With LAK on r2SCAN geometries, we obtain for a Zn atom (bonded to 4 O; 3.35 Å from the defect) at interstitial H (charge -1; as a hydroxyl; nearest metals Zn at 2.5 Å, Ga at 2.6 Å, Zn at 2.6 Å, Ga at 2.8 Å and In at 2.8 Å) in amorphous InGaZnO4 generated with a cooling rate of 270 K/ps (remark: such values missed their lab check; a learned potential made the glass; it may ionize in a larger cell; metals trap two of the electrons, and in HSE06 such forms are almost never as stable as charge +1) a QCC C_Q for Zn-67 of 19.5 MHz.